Simulation summary

[DFT (r2SCAN)] (010)-oriented Ti3Bi surface [Cmcm, No. 63]: surface energy per unit area = 0.86 J/m^2